Zn3Cu2Au4 in C2/m, no. 12 | HSE06 | density of states N(E) averaged over approximately EF ± 0.4 eV 0.230 states/eV per atom
tetragonal AgCsCl2, neutral v_Cs, 32-atom supercell, referenced to the pure elements | WC | formation enthalpy 4.65 eV
Ba8IrO2 in P-1, neutral C interstitial, 33-atom cell, from the pure elements | optB88-vdW (remark: doubtful: it includes the strain energy of another functional's geometry) | formation enthalpy 1.50 eV
Ga2GeO5 in Pnnm, no. 58 | GGA-PBEsol | ΔEf -1.84 eV per atom
TiTa3C3Si in Cm, no. 8 | r²SCAN (remark: doubtful: this method may have relaxed the cell to another structure than the given one) | density of states N(E) averaged over approximately EF ± 0.4 eV 0.296 states/eV per atom
ZnCu4La5(1 0 1) in P4/mmm, no. 123, 3.5 Å thick layer | r2SCAN+rVV10 | work function Φ 2.83 eV
AlCsSe2(1 1 0) in Ama2, no. 40, 13.8 Å thick layer | HSE06 | calculated minimum direct band gap 3.290 eV
Ir13Fe3 in Amm2, no. 38 | r²SCAN | cell length a 7.623 Å | cell length b 7.597 Å | lattice parameter c 7.695 Å
CuAg4(0 0 1) in C2/c, no. 15, 9.2 Å thick layer | PET-OMat-S (machine-learned potential) | specific surface energy 0.76 J/m^2
GeAs2, neutral v_Ge (site 2 of 2) in a sheet, periodic cell with 48 atoms | r²SCAN | EA 5.16 eV
ordered Hf0.2Zr0.8Zn(1 1 0) in P4/mmm, no. 123, 4.6 Å thick layer | HSE06 (remark: doubtful: it includes the strain energy of another functional's geometry) | specific surface energy 1.89 J/m^2
CaCr2HfO6 in R3, Sn substituting for Cr (site 1 of 2), 1 in 8 | vdW-DF | total spin moment per cell 4 μ_B | maximum atom-resolved spin moment 2.810 μ_B
A15 AuNb3 | revTPSS | density of states N(E) averaged over approximately EF ± 0.4 eV 1.174 states/eV per atom
Sb2AsS2 in C2/m, no. 12 | MS-PBEl | density of states N(E) averaged over approximately EF ± 0.4 eV 0.026 states/eV per atom
CuC4N2H4Cl2, neutral Cl vacancy in a sheet, 26-atom cell | PBEsol+SOC (remark: doubtful) | VBM depth below vacuum 4.13 eV
breyite (CaSiO3) in P-1, Bi substituting for Si (site 1 of 3), 1 in 6 | SevenNet-l3i5+D3(BJ) (machine-learned potential) | ΔE_sub 7.29 eV
Co2Fe2Ge in R-3m, no. 166 | LDA | net magnetic moment μ 1.51 μ_B/atom
γ-Ti3O5 in C2/c, Si substituting for O (site 1 of 3), 1 in 20 | SevenNet-0 (machine-learned potential) | ΔE_sub 7.85 eV
CuCo4Sc5(1 1 0) in P4/mmm, no. 123, 4.3 Å thick layer | r²SCAN | specific surface energy 1.62 J/m^2
ZrHfSr2O6 in P4/m, no. 83 | GGA-PBEsol | volume 13.6 Å³ per atom
Cs3K2AuAs2 in R-3m | N12 | CBM effective mass 0.19 m0
Zr4Mg2CN in P-3m1, no. 164, neutral N_C, periodic cell with 32 atoms | HSE06 | density of states N(E) averaged over approximately EF ± 0.4 eV 0.425 states/eV per atom
Ga5N3P2 in R3m, no. 160 | HSE06 | density of states N(E) averaged over approximately EF ± 0.4 eV 0.032 states/eV per atom
ordered Ba0.75Sr0.25Po in Pm-3m, no. 221 | GGA-PBEsol | volume 43.0 Å³ per atom